Calculated properties

| formula | case | functional | remark | stable charge with the Fermi level at the VBM of 4H-SiC [e] | stable charge with the Fermi level at the CBM of 4H-SiC [e] |
|---|---|---|---|---|---|
| Si in place of C close to the boundary between the SiO2 film and the 4H-SiC(1-100) substrate | 0.2 Å into the amorphous SiO2 from interface 1, at a site bonded to 1 O + 3 Si | r2SCAN | one site in one model; shallow levels aren't counted | 1 | 0.00 |